Computed values

We ran r2SCAN on an In-on-Sn substitution in Sc4RuRh2Sn (space group R-3m) (1 in 4) and found that its cell length a is 4.634 Å, its unit-cell parameter c is 23.11 Å, its mean distance between the dopant and its 14 nearest neighbours is 3.100 Å and its ΔV/V (per-atom volumes) is -0.111 %.
When Pd4NiIn5 (space group P4/mmm) is calculated with r2SCAN, the cell length a is 3.215 Å, the unit-cell parameter c is 16.44 Å, the mass per unit volume is 10.35 g/cm3, the average distance from each atom to its closest neighbor is 2.795 Å and the closest atom–atom distance is 2.724 Å.
When a K-on-Ba substitution in Ba2In2O5 (space group C2/m) (12.5% K) is calculated with HSE06, the cell length a is 11.87 Å, the b lattice parameter is 4.307 Å, the unit-cell parameter c is 6.356 Å and the ΔV/V (per-atom volumes) is -0.943 %.
We ran r2SCAN on Mn substituting for Cd (site 4 of 5) in Cd5HgTe6 (space group P1) (1 in 10) and found that its cell length a is 4.628 Å, its b lattice parameter is 8.012 Å, its unit-cell parameter c is 12.23 Å, its mean distance between the dopant and its 4 nearest neighbours is 2.754 Å and its ΔV/V (per-atom volumes) is -0.865 %.
When a Hf-on-Ca substitution in Ba2CaMg3 (space group P4/mmm) (1 in 4) is calculated with r2SCAN, the cell length a is 4.123 Å, the unit-cell parameter c is 13.01 Å, the mean distance between the dopant and its 8 nearest neighbours is 3.128 Å and the ΔV/V (per-atom volumes) is -3.442 %.
When a Bi-on-Se substitution in CdGa4Sb4Se (space group Cm) (1 in 4) is calculated with r2SCAN, the cell length a is 7.553 Å, the b lattice parameter is 4.335 Å, the unit-cell parameter c is 18.01 Å, the mean distance between the dopant and its 4 nearest neighbours is 2.759 Å and the ΔV/V (per-atom volumes) is 1.177 %.
When a vanadium-on-Ge substitution in stannite Cu2HgGeS4 (1 in 4) is calculated with r2SCAN, the cell length a is 5.511 Å, the unit-cell parameter c is 10.47 Å, the mean distance between the dopant and its 4 nearest neighbours is 2.240 Å and the ΔV/V (per-atom volumes) is -0.128 %.
We ran r2SCAN on PtNi3Ge2 (space group P4mm) and found that its cell length a is 3.575 Å and its unit-cell parameter c is 6.073 Å.
We ran r2SCAN on Sc2GeO5 (space group C2/c) and found that its cell length a is 10.92 Å, its b lattice parameter is 10.49 Å, its unit-cell parameter c is 10.65 Å, its mass per unit volume is 3.967 g/cm3, its average distance from each atom to its closest neighbor is 1.866 Å and its β (conventional cell) is 93.47 degrees.
When matlockite-type BiOBr is calculated with HSE06+D3, the cell length a is 3.897 Å, the unit-cell parameter c is 8.497 Å, the mass per unit volume is 7.848 g/cm3, the average distance from each atom to its closest neighbor is 2.599 Å and the average interlayer distance d is 8.497 Å. As measured, it has a = 3.915, c = 8.076 Å (tetragonal) and a density of 8.08 g/cm³ (288 K).
When AlZn7S5Te3 (space group P1) (far pair) is calculated with PBEsol, the cell length a is 7.932 Å, the b lattice parameter is 7.928 Å, the unit-cell parameter c is 13.55 Å and the d_min(Al–Al) is 5.428 Å.
We ran r2SCAN on HfTiNi4 (space group F-43m) and found that its cell length a is 6.758 Å.